Calculated properties

[DFT-r2SCAN] indium arsenide (InAs), titanium on the indium site, charge state +1 (remark: the host's gap nearly or wholly closes in this functional): longitudinal force constant Φ_L(Ti–As) for the 4 As atoms nearest to Ti = 6.1 eV/Å²
[ωB97X-D3(BJ)] gaseous SnCl2(NH2), name: amidodichlorotin: distance between the central Sn atom and a coordinating Cl atom = 2.330 Å, Sn-N internuclear distance = 2.024 Å, Cl–Sn–Cl angle = 108 deg, angle between the Sn–Cl and Sn–N bonds = 104 deg
[rev-vdW-DF2//r2SCAN+rVV10] β-Si3N4(0001) with 6.0 × 10¹⁴ cm⁻² OH and 6.0 × 10¹⁴ cm⁻² NH, reaction O-H* + MoO2Cl2 → O-MoO2Cl* + HCl at a full inhibitor layer of (dimethylamino)trimethylsilane (bound by SiMe3(NMe2) + H* → SiC3H9* + C2H7N; 2.0 per nm²), less one molecule per cell,, 1.50 nm² of surface per supercell (remark: not checked against measurements; the slab has a lower form): ΔE_TS (vs. separated reactants) = 0.15 eV, transition-state energy relative to the adsorbed state = 0.68 eV, final-state energy with products adsorbed, relative to reactants at infinite separation = -0.16 eV, ΔE_rxn (separated reactants → separated products) = 0.01 eV
[harmonic transition-state theory on r2SCAN+rVV10//rev-vdW-DF2] dissociation of adsorbed WO(N(CH3)2) into adsorbed WO and adsorbed N(CH3)2 on W(110) (remark: the same calculation in rev-vdW-DF2 missed its lab check on barriers): 200 °C forward rate constant, log10(k/s⁻¹) = 0.1, 300 °C forward rate constant, log10(k/s⁻¹) = 2.4, 400 °C forward rate constant, log10(k/s⁻¹) = 4.0, log10 of the reverse rate constant in s⁻¹ at 300 °C, per site at unit coverages = 9.4
[transition-state theory on HSE06-D3(BJ)//r2SCAN+rVV10 with a ωB97M-V cluster correction] low-cristobalite SiO2(101) carrying 4.9 single silanol (≡Si–OH) sites per nm², etch step (*O)3TiF + H2O(g) → (*O)2TiF(OH)···*OH (H2O adding across the Ti-O back bond; Ti in place of the reacting Si atom), simulation box with 1.63 nm² in-plane area (remark: r2SCAN+rVV10 missed its lab check on barriers): log₁₀[r(1 Torr, 25 °C)/s⁻¹] for reaction from the gas phase (r per free site) = 0.1, log₁₀[r(1 Torr, 250 °C)/s⁻¹] for reaction from the gas phase (r per free site) = 0.9, log₁₀[r(1 Torr, 600 °C)/s⁻¹] for reaction from the gas phase (r per free site) = 1.5, log10 of the rate constant in s⁻¹ for passage from the adsorbed state through the TS at 25 °C = 1.8, log10 of the rate constant in s⁻¹ for passage from the adsorbed state through the TS at 250 °C = 6.6, log10 of the rate constant in s⁻¹ for passage from the adsorbed state through the TS at 600 °C = 9.2
[transition-state theory on r2SCAN+rVV10] H-containing amorphous SiBCN (8 at.% H, simulated as Si28B24N54C8H10), reaction Si-C + H2O → Si-OH + H-C of one molecule with one Si-C bond, one site picked for a low-lying TS, d(Si–C) = 1.93 Å, attacked Si bound to 3 N + 1 C, leaving C to 2 B + 2 Si, ∠Si–C–X = 95°, 112°, 129° (remark: not checked against measurements; the glass is a bond-switching model; other bonds change too; this glass's gap and easiest reactions may be those of defects; may be several orders of magnitude too high; a higher saddle may lie on the way; no tunnelling or back reaction): log10 of the reaction rate constant k in s⁻¹ at 25 °C, starting from the molecular precursor state beside the bond = 6.1, log10 of the reaction rate per bond in s⁻¹ at 25 °C, in equilibrium with the gas at 1 bar = 6.1
[r2SCAN+rVV10] Ca-Hf codoped zincblende GaN with 8.33% and 8.33% of the cations replaced, respectively, fully relaxed, single Ga40Ca4Hf4N48 SQS: ECN(N) = 3.8, mean bond distance of N to its bonded neighbours = 1.969 Å
[r2SCAN+SOC] L11 PtCu, cell and coordinates from the r²SCAN meta-GGA: average carrier speed at the Fermi level = 7.77 ×10⁵ m/s
[ωB97M-V/SMD//B3LYP-D4] aqueous cleavage of the Si-F bond of Si(OSiH3)2(OH)-F (a cluster model of fluorinated SiO2) by acid hydrolysis with H3O⁺, with 3 extra explicit water molecules and 1 M etchant, via an associative route (remark: this method missed its lab check; probably too high, as the hydronium must stay beside the bond): largest free energy barrier at 25 °C measured from the reactants or any preceding minimum = 91.6 kJ/mol, lg(k/s⁻¹) per bond from Eyring theory at 25 °C and c(etchant) = 1 mol/L = -3.2, Eyring log(k_2/M⁻¹ s⁻¹) per bond at 25 °C and infinite dilution = -3.2
[DFT-HSE06] P substituting for B in free-standing single-layer h-BN (remark: depends on the cell's size; a lower bound, as the guest's own compounds aren't counted; not checked against measurements): E_f (q = 0), B-rich, μ_P from black P = 2.99 eV, E_f (q = 0), N-rich, μ_P from black P = 0.32 eV
[B3LYP-D4/C-PCM] third transition state in the aqueous cleavage of the Si-N bond of Si(NHSiH3)(OSiH3)(OH)-NHSiH3 (a cluster model of silicon oxynitride) by water (helped by H3PO4), 3 further explicit waters, etchant at 1 mol/L, associative path; at this point: Si-N breaks: Si–N distance to the leaving group = 2.373 Å, magnitude of the imaginary vibrational frequency = 97 1/cm
[DFT-PBEsol] antipolar orthorhombic (Pbca) Hf0.5Zr0.5O2 doped with 6.25 cat.% Y, charge-compensated by oxygen vacancies on 1.56% of the O sites, lattice-matched to the polar phase's (111) plane under +1% biaxial strain, own minimum-energy orientation, cation disorder from a single Hf15Zr15Y2O63 SQS (remark: not checked against measurements): shortest axis of the pseudocubic unit cell = 5.050 Å, intermediate pseudocubic lattice parameter = 5.107 Å, longest cell edge in the pseudocubic setting = 5.262 Å
[r2SCAN ΔSCF on r2SCAN+rVV10 geometries] pristine iridium (111) substrate, surface Ir atom (bonded to 9 Ir, and to O of the adsorbate; level with the adsorbate-free surface's top heavy atom) beside intact adsorbed COS, surface concentration Γ = 0.98 nm⁻² (remark: its lab check passed, but had no case like this; at best metastable, as a reacted form is lower): Ir 4f7/2 core-electron binding energy (CEBE) from E_F on a scale anchored to one measured line = 60.58 eV, Ir 4f7/2 core-level shift with respect to the substrate line = -0.23 eV, initial-state part of BE(Ir 4f7/2) − BE(substrate Ir 4f7/2) = -0.22 eV, final-state (screening) contribution to the Ir 4f7/2 binding energy shift from the substrate line = -0.01 eV
[CCSD(T)//ωB97X-D3(BJ)] gaseous c-C2H4O, name: ethylene oxide (remark: not checked against measurements; the ion is at best metastable): adiabatic EA with rearrangement of the anion = -0.71 eV, anion VDE (rearranged anion structure) = 1.71 eV
[DFT-PBEsol] antipolar orthorhombic (Pbca) Hf0.5Zr0.5O2 doped with 6.25 cat.% Gd, charge-compensated by oxygen vacancies on 1.56% of the O sites, lattice-matched to the polar phase's (111) plane under -3% biaxial strain, own minimum-energy orientation, cation disorder from a single Hf15Zr15Gd2O63 SQS (remark: not checked against measurements): ΔE relative to the polar Pca2_1 film = -7.7 meV per formula unit
[PBE0-D3(BJ)/SMD//B3LYP-D4] the aqueous cleavage of the Si-O bond of Si(OH)3-OSiH3 (a cluster model of SiO2) by water, no further explicit waters, etchant at 1 mol/L, associative path (remark: this method missed its lab check; the change with temperature is unreliable): log10 of the per-bond transition state theory rate in s⁻¹ at 80 °C in pure H2O = -8.7, log10 of the per-bond transition state theory rate in s⁻¹ at 160 °C in pure H2O = -5.7
[DFT-HSE06] a regular Si-O bond near the interface of SiO2 on the polar faces of Al0.25Ga0.75N, 1.6 Å into the amorphous SiO2 from interface 1, the metal face, (0001), of Al0.25Ga0.75N against SiO2, total charge 0, reaction: Si-O + H2 → Si-H + H-O (remark: one path at one site in one model; may include a change elsewhere in the stack; not checked against measurements): initial-state energy relative to the isolated neutral site and gas-phase H2 = 0.05 eV, transition-state energy relative to the isolated neutral site and gas-phase H2 = 1.24 eV, E_FS relative to neutral site + H2(g) = -0.35 eV
[r2SCAN+rVV10] wurtzite-type Al0.67Sc0.33N(0001) capacitor with N-terminated HfN(111) electrodes at zero bias, 8 cation layers thick, ordered alloy with zigzag minority-cation chains, rocksalt HfN strained to match the film, abrupt interfaces, single domain, layers numbered from the interface the polarization points away from (remark: not checked against measurements; an electrode reconstructed): average cation charge from Bader analysis in cation layer 7 = 2.23 e, average cation charge from Bader analysis in cation layer 8 = 2.24 e
[DFT-r2SCAN] antipolar orthorhombic (Pbca) HfO2 with Te on 12.5% of the cation sites, stress-free, one quasi-random Hf28Te4O64 cell (remark: not checked against measurements): relative energy with respect to the ferroelectric Pca2_1 phase = 10.8 meV per formula unit
[HSE06-D3(BJ)//r2SCAN+rVV10] Cl-terminated Si0.5Ge0.5(100)-(2×1) surface with one Cl per dimer atom, etch step (*Si)2GeCl2 + Cl(g) → (*Si)GeCl3 + *Si• (Cl• breaking the Ge-Si back bond, from the Ge side; once the site has reacted with 1 Cl2), starting geometry around one Ge atom: Ge-Cl bonds of 2.14 and 2.24 Å, Ge-Si bonds of 2.37 and 2.46 Å, in a cell of 1.22 nm² (remark: not checked against measurements; includes the strain of a crowded layer; one random arrangement of the alloy; without the halogen atom's spin-orbit coupling): energy of adsorption before the reaction step (negative if bound) = -0.22 eV
[r2SCAN+rVV10] a free-standing (101) film of 6 cation layers cut from tetragonal (P42/nmc) Hf0.5Zr0.5O2, indexed on a 3.6 × 3.6 × 5.2 Å cell, Hf and Zr in alternate planes, bare, doped with 1 Ti for Hf per 45 Å² cell, dopants in the outermost cation layer (remark: not checked against measurements; the doped film is only metastable): dopant solution energy (rutile TiO2 consumed, monoclinic HfO2 formed) = 0.184 eV per Ti, E_vac offset change vs. undoped film (dopant-side face − far face) = -0.21 eV
[r2SCAN + Boltzmann transport] intermetallic MgAg2Zn [Fm-3m] (remark: this method missed its lab check): electron mean free path at 295 K, ρλ/ρ_ph = 18.7 nm, electronic mean free path at 295 K, weighted by contribution to the current = 19.6 nm
[rev-vdW-DF2] PH3 on clean Ni(111), molecular adsorption, coverage 1.20 nm⁻² (remark: the same calculation in r2SCAN+rVV10 missed its lab check; at best metastable, as a reacted form is lower in r2SCAN+rVV10): E_slab+ads − E_slab − E_ads,free = -1.48 eV
[DFT-r2SCAN] tantalum silicide (TaSi2) [P6_222], oxygen displaced off-center from the silicon lattice site (remark: another form has nearly the same energy): ΔV_rel, 243-site supercell = 1.0 Å³, shortest defect–Si distance = 1.68 Å, off-centre displacement of the O defect atom from its site = 1.07 Å, QTAIM charge of the O defect atom = -1.53 e